Computed values

## Heusler LiNi2Ge (space group Fm-3m)
r²SCAN results
ΔE_f: -0.33 eV atom⁻¹

## AgZnInSe3 (space group C2221), (101) surface
r2SCAN+rVV10 results
E_surf: 0.47 J/m^2

## Sr8Mn15AgSb16 (space group Cm)
HSE results
computed electronic band gap: 0.00 eV

## Hf3Ni4As4 (space group Pm), (1 0 -1) surface plane, no spin
r²SCAN results
E_surf: 1.46 J/m^2